Simulation summary

formula, symmetry, system, method, result
AgPSe, "Pnma, No. 62", "(100) slab, outermost layer Se, subsurface Ag", r2SCAN, Δz of surface Se (positive away from the slab center) 0.07 angstrom
Ag36Tl7Te22, "Fm-3m, No. 225", "neutral tellurium vacancy, Wyckoff position 48i (0.5, 0.16, 0.16), Te-rich limit", r2SCAN+rVV10, ΔEf without atomic relaxation 1.90 eV; change in total magnetic moment 0.0 μB